With r2SCAN+rVV10, we obtain for the etch step (*N)2ZrF2 + HF(g) → (*N)ZrF3 + *NH (HF breaking the Zr-N back bond; once the site has reacted with 1 HF; Zr in place of the reacting Si atom; the site also has a dative bond to *NH; the site also has a dative bond to *NH2) on (0001) surface of β-Si₃N₄ terminated by NH₂ (6.0 nm⁻²) and NH (6.0 nm⁻²) (1.50 nm² cell) (remark: the saddle covers only a later part of the step; the saddle may be that of another motion; charges from the smooth valence density) a Bader charge of the reacting N atom at the transition state of -2.00 e, a Bader charge of the reacting Zr atom at the transition state of 2.67 e, a Bader charge of the reacting F atom at the transition state of -0.75 e and a Bader charge of the reacting H atom at the transition state of 0.44 e.
Calculations on the band of the O-H stretch of hydrogen-bonded OH bonded to Ga and In (the higher in wavenumber of 2 such; one mode per cell) at the reacting site after the step O-H* + WF6 → O-WF5* + HF on a-InGaZnO₄ (6.9 OH/nm²) (1.2 nm² cell) with r2SCAN+rVV10 (remark: one small patch, and a learned potential made the glass; the product may have lower forms) yield an average length of the stretching bonds of 0.972 Å, a Cartesian interatomic force constant along the bond of 45.5 eV/Å² and a d(H···F) of 1.98 Å.
Calculations on gaseous Ti(SH) (name: (sulfanyl)titanium) with binary-encounter-Bethe (BEB) theory on Hartree-Fock orbitals with an ωB97M-V threshold (remark: not checked against measurements; its ionization threshold is unsure) yield a Maxwellian electron-impact ionization rate coefficient at T_e = 2 eV of 1.6e-15 m³/s and a Maxwellian electron-impact ionization rate coefficient at T_e = 3 eV of 7.4e-15 m³/s.
With r2SCAN ΔSCF on r2SCAN+rVV10 geometries, we obtain for a C atom (bonded to 3 H and C) of intact adsorbed EtOH on fluorinated monoclinic HfO2(001), with 7.6 bridging F per nm² (coverage 0.95 per nm²) (remark: its lab check passed, but had no case like this; one of several forms of this termination; the surface is metastable, as it has a lower form) a BE(C 1s) relative to E_vac of the surface prior to adsorption (single-line experimental calibration) of 290.95 eV.
Calculations on aqueous [Au(C2H3O2)2]⁻ (linear, singlet, ligand bound by 2 carboxyl O; ligand, in any protonation state: acetate) with ωB97M-V/SMD//B3LYP-D4 with 12 explicit outer waters yield a sum of IAO charges on the outer-shell water molecules of -0.31 e.
With optB86b-vdW on r2SCAN geometries, we obtain for Mg diffusing interstitially in Mo₂N (space group I4₁/amd) (remark: not checked against measurements; the host's order may not be its lowest; the perfect host can distort, which makes this less sure; a lower path may be missing) a 3D migration barrier of 0.59 eV and a dissolution energy of Mg at the rate-limiting saddle point (reference: bulk magnesium) of 6.21 eV.
With PBEsol, we obtain for the band of the umbrella of GeH3 bonded to Ge (one mode per cell) at the reacting site after the step GeH4(g) → GeH3* + H* (at the two atoms of one dimer (bare Ge and bare Ge)) on clean (2 × 1) Ge(001) surface (2.6 nm² cell) (remark: not checked against measurements; the product may have lower forms) an I_IR per cell (E ⊥ surface) of 100 km/mol.
Calculations on the reaction SiF4* → SiF3* + F* on Si-terminated ZrSi2(021) (axes c < a < b) with RPBE//rev-vdW-DF2 (remark: DFT didn't follow the whole path) yield a transition-state energy relative to the adsorbed reactant of 0.59 eV and an energy of the activated complex relative to the reactant in the gas phase of 0.67 eV.
Calculations on Zn on Zr's site in monoclinic ZrO2 (space group P21/c) (net spin 1 μB at charge -1 and 0 μB at charge -2) with HISS (remark: one charge is never the lowest (negative U); such values missed their lab check) yield a photon energy of vertical emission on electron capture at charge -1, if radiative of 2.93 eV and a vertical optical ionization energy, electron to the conduction band, initial charge state -2 of 5.90 eV.
With r2SCAN+rVV10, we obtain for a surface Ti atom (bonded to H and 9 Ti, and to C of the adsorbate; 0.1 Å above the adsorbate-free surface's top heavy atom) beside reacted SiMe3(NMe2) (split into C5H14NSi (on Ti) and H (on Ti)) on bare Ti(0001) surface (coverage 0.84 per nm²) (remark: other products may be lower) a bonded Ti–H distance of 1.96 Å, a smallest bonded Ti–Ti distance of 2.78 Å, a largest bonded Ti–Ti distance of 2.98 Å and a surface–adsorbate Ti–C bond length of 2.44 Å.
With r2SCAN on HSE06 geometries, we obtain for Sc on Mg's site next to a vacancy of Mg in MgO (space group Fm-3m) (charge +1, spin 1, about C2v symmetry, nucleus: O with 6 Mg at 2.07 to 2.13 Å, 2.95 Å from the atom with the most spin, mean of 2 alike) (remark: HSE06, which gave the structure, may spread the hole too far; in a test radical the isotropic part was over 25% off the all-electron value) an isotropic ¹⁷O hyperfine constant A_iso of -2.04 MHz and an electron–nuclear dipolar coupling constant T for ¹⁷O (A∥ = A_iso + 2T) of -3.16 MHz.
Calculations on Zn at the W(001)/TiN(001) coincidence interface (substituting on the most open W site, one solute atom per 0.80 nm², matched at 8:9 surface cells, rotated by 45°, TiN strained by -0.2% and -0.2%) with r2SCAN (remark: not checked against measurements; an idealized interface, with no sites tried inside the TiN) yield a segregation energy relative to a substitutional site in bulk W (negative = favorable segregation) of -0.13 eV.
With r2SCAN+rVV10, we obtain for a 6-atom Bi cluster on monolayer 1T-PtSe2 (lowest flat-lying form) a minimum intra-cluster Bi-Bi bond length of 2.88 Å, a nearest-neighbor distance to a surface Se atom of 2.86 Å, a sum of the Bader charges of the cluster atoms of 0.84 e, a cluster-projected net spin moment, Hirshfeld scheme of 0.0 Bohr magnetons and a metal–support adhesion energy of the whole cluster, with the free cluster held in its adsorbed shape (positive if bound) of 1.95 eV.
With DD-r2SCAN, we obtain for C on O's site in wurtzite ZnO (space group P63mc) (net spin 0 μB at charge +4 and 1 μB at charge +3) (remark: the same atoms are lower as another defect; one charge is never the lowest (negative U); an unsure charge correction) a ΔQ (+4/+3) of 6.56 amu^½ Å and a maximum displacement of any atom between the q = +4 and q = +3 geometries of 0.39 Å.
With B2GP-PLYP-D3(BJ)//ωB97X-D3(BJ), we obtain for the gas-phase dissociative ionization e⁻ + ZnEt(NMe2) → ZnEt + NMe2⁺ (rearranged) + 2 e⁻ (remark: not checked against measurements) a 0 K thermochemical threshold energy of 8.65 eV.
With r2SCAN, we obtain for non-polar orthorhombic (Pbcn) HfO2 with Y on 6.25% of the cation sites and compensating vacancies on 1.56% of the O sites, with the dopants filling adjacent cation planes in turn, normal to the polar phase's c axis (stress-free, Hf30Y2O63 cell) (remark: not checked against measurements) a relative energy (polar Pca2_1 phase = 0) of 39.4 meV per formula unit.
Calculations on the band of the scissor of CH2 bonded to C and three Mo (one mode per cell) at the reacting site before the step Et* → CH2=CH2* + H* (earlier: Et is adsorbed alone) on pristine Mo(110) (1.1 nm² cell) with rev-vdW-DF2 (remark: such values missed their lab check in r2SCAN+rVV10) yield a ν̃_harm of 1272 cm^-1.
With r2SCAN, we obtain for a Zn atom (bonded to 4 O; 3.27 Å from the defect) at an O vacancy with one H 3.7 Å away (charge -1; as H on metal; the missing O was bonded to 1 Ga and 3 Zn; the metals nearest to the vacant site are Ga at 1.3 Å, Ga at 1.7 Å, Zn at 2.3 Å, Zn at 3.3 Å and Zn at 3.4 Å) in amorphous 1:3:6 indium-gallium-zinc oxide (remark: such values missed their lab check; a learned potential made the glass; metals trap two of the electrons, and in HSE06 such forms are almost never as stable as charge +1) a ⁶⁷Zn C_Q of -15.8 MHz and a η (EFG) of 0.49.
Calculations on a single Ta adatom on bare TiC(100) with r2SCAN+rVV10 yield a nearest-neighbor C distance at the saddle point of the minimum-barrier hop of 1.85 Å, a Δz from the clean surface's topmost atom, at the saddle point of the hop with the lowest activation energy of 1.85 Å, a Bader charge at the saddle point for the most favorable hop of 0.53 e and an absolute Hirshfeld spin moment of the adatom at the saddle point of the easiest hop of 0.82 Bohr magnetons.
With one-shot HSE06 on r2SCAN+rVV10 orbitals and geometries, we obtain for an isolated slab with 6 metal-atom layers built from bulk ferroelectric Pca21 Hf₀.₅Zr₀.₅O₂ in the (100) orientation (polar axis c, Hf and Zr in alternate planes, 1×2 cell, bare, doped with 1 Ta for Hf and 1 N for O per 51 Å² cell, dopants in the second cation layer at the face with the lower vacuum level before doping) (remark: not checked against measurements; the doped film is only metastable) a Ta substitution energy, monoclinic TaON in, monoclinic HfO₂ out of 0.335 eV per Ta.
With G0W0@ωB97X-D3(BJ)//ωB97X-D3(BJ), we obtain for gaseous FeH2(CO) (name: carbonyldihydridoiron) (remark: not checked against measurements; a ground state's spin is unsure) an E_B of occupied level 7 (numbered from the HOMO, degenerate levels grouped) of 12.3 eV, an E_B of occupied level 8 (numbered from the HOMO, degenerate levels grouped) of 13.0 eV, an E_B of occupied level 9 (numbered from the HOMO, degenerate levels grouped) of 13.2 eV, an E_B of occupied level 10 (numbered from the HOMO, degenerate levels grouped) of 13.7 eV, an E_B of occupied level 11 (numbered from the HOMO, degenerate levels grouped) of 16.6 eV and an E_B of occupied level 12 (numbered from the HOMO, degenerate levels grouped) of 17.1 eV.
Calculations on SiI₃OCH₃* → SiI₂OCH₃* + I* on O-precovered, Si-terminated NbSi₂(101̄2) (11.7 O/nm²) (1.53 nm² cell) with r2SCAN+rVV10//rev-vdW-DF2 (remark: the same calculation in rev-vdW-DF2 missed its lab check on clean surfaces' barriers; the surface itself rearranges; the layer has a lower arrangement that the search missed; the layer rearranges into a higher form than its reference, and a lower one may exist; may include a further rebuilding of the surface) yield a transition-state energy relative to the adsorbed reactant of 0.82 eV.
Calculations on Ti on the Si site neighboring Cl on the C site (Ti_Si–Cl_C) in 4H-SiC (4H polytype, charge +3, on the C site with 4 Si at 1.89 Å and the Si site with 4 C at 1.88 to 1.89 Å, atom: C with 3 Si at 1.85 to 1.89 Å and 1 Ti at 1.96 Å, 2.0 Å from the defect) with r2SCAN yield a ground-state Bader charge of C of -2.45 e and a change in C Bader charge relative to the perfect crystal of 0.28 e.
Calculations on a Zn atom (bonded to 4 O; 3.33 Å from the defect) at interstitial H (charge -1; as a hydroxyl; nearest metals Zn at 2.4 Å, Zn at 2.5 Å, In at 2.7 Å, In at 3.0 Å and Zn at 3.1 Å) in amorphous 5:1:3 indium-gallium-zinc oxide with r2SCAN (remark: not checked against measurements; a learned potential made the glass; it may ionize in a larger cell; metals trap two of the electrons, and in HSE06 such forms are almost never as stable as charge +1; without the cell's charged background, about 0.2 eV higher per unit of positive charge; with the core hole its sign may differ) yield a Zn 1s XPS binding energy shift (initial-state approximation) referenced to the mean of all Zn sites in the defect-free film of -0.16 eV and an initial-state Zn 1s core-level binding energy shift relative to the same atom in the defect-free structure of 0.09 eV.
Calculations on diffusion of the pair of substitutional S and a vacancy on Si sites along the coincidence interface of tetragonal WSi2(110) with Ta-terminated WC-type TaN(0001) (matched at 4:9 surface cells, rotated by 0.2°, TaN strained by 3.1% and 2.3%) with PBEsol (remark: the same calculation in r2SCAN missed its lab check; an idealized interface) yield a barrier height for diffusive migration along [1̄11] of 2.45 eV, an E_a for in-plane migration perpendicular to [1̄11] of 2.45 eV, a minimum migration barrier over directions, relative to the bulk value of 1.23 eV and a migration barrier in the easiest direction minus the bulk's, plus the segregation energy of -0.66 eV.
Calculations on missing O atom with F added, near the boundary of amorphous ZrO₂ on amorphous SiO₂ (1.2 Å into the amorphous ZrO2 from interface 1) with r2SCAN (remark: one site in one model; the defect moves or rebonds away from this site; a lower structure may be missing; includes a wider rearrangement of the stack; its depth differs with its charge; not checked against measurements) yield a binding energy E_b referenced to an isolated F atom, positive for a bound state, for the Fermi level at the valence band maximum of amorphous ZrO₂ of 3.03 eV and a fluorine binding energy (positive when bound, relative to the free atom) for a midgap Fermi level in amorphous ZrO₂ of 5.02 eV.
Calculations on interstitial H near the interface of Hf0.5Zr0.5O2/SiO2 on Si(001) (1.7 Å into the amorphous SiO2 from interface 2, the first interface of SiO2 with Hf0.5Zr0.5O2, bonded to 1 O at charge +1, bonded to 2 Hf at charge -1) with HSE06 (remark: one site in one model; this method missed its lab check) yield an isotropic 1H hyperfine parameter at the most spin-polarized atom in charge state 0 of 1438.4 MHz.
Calculations on an Al atom (in C4H10AlO; bonded to O and C, and to 3 O of the surface) of the adsorbed product of the step O-H* + AlMe2(OiPr) → O-AlMe(OiPr)* + CH4 on hydroxylated β-Ga2O3(010), with 5.8 terminal OH and 5.8 bridging OH per nm² (coverage 0.73 per nm²) with PBEsol ΔSCF on r2SCAN+rVV10 geometries (remark: its lab check passed, but had no case like this; its calibration, in a metal, may not carry over; the product may have lower forms) yield a BE(Al 2p3/2) relative to E_vac of the surface prior to adsorption (single-line experimental calibration) of 78.73 eV.
Calculations on an O atom (bonded to 4 In; 3.31 Å from the defect) at an O vacancy holding two H (charge 0; as two H on metals; the missing O was bonded to 1 In and 2 Ga; nearest metals Ga at 2.0 Å, Ga at 2.2 Å, In at 2.7 Å, In at 3.4 Å and In at 3.6 Å) in amorphous 3:1:1 indium-gallium-zinc oxide with LAK on r2SCAN geometries (remark: such values missed their lab check; a learned potential made the glass) yield a C_Q(¹⁷O) of 1.90 MHz.
Calculations on an O atom (bonded to 1 In, 2 Ga and 1 Zn at 1.86 to 2.22 Å) in amorphous 3:2:1 indium-gallium-zinc oxide (defect-free, quenched sample 4) with LAK on r2SCAN geometries (remark: such values missed their lab check; a learned potential made the glass) yield a C_Q(¹⁷O) of 2.45 MHz.
With LAK on r2SCAN geometries, we obtain for an O atom (bonded to 2 In, 1 Ga and 1 Zn; to 2 Ga and 1 Zn without the defect; 2.53 Å from the defect) at interstitial H (charge -1; as H on metal; nearest metals Ga at 1.6 Å, Zn at 1.8 Å, Ga at 3.1 Å, In at 3.2 Å and Ga at 3.3 Å) in amorphous 1:3:2 indium-gallium-zinc oxide (remark: such values missed their lab check; a learned potential made the glass; usually not the lowest form at this charge) a C_Q(¹⁷O) of 2.57 MHz.
With rev-vdW-DF2, we obtain for dissociation of adsorbed AlCl into adsorbed Al and Cl on Al/Rh-terminated RhAl(110) precovered with 7.9 P per nm² (1.01 nm² cell) (remark: the layer has a lower arrangement that the search missed; the barrier may be too high, as the path starts above the reactants' lowest state; the surface itself rearranges; counts from the reactant's rearranged layer; the top may be too high, as its layer is in a higher form than the reactant's; the search may have missed a lower arrangement of the layer) a d_TS(Al-Cl), breaking bond of 4.68 Å, a magnitude of the imaginary vibrational wavenumber at the saddle point, slab kept rigid of 44 cm^-1, a net atomic Bader charges summed over the adsorbate in the transition state of 0.02 e and a change in forward activation energy on including zero-point energy of -0.03 eV.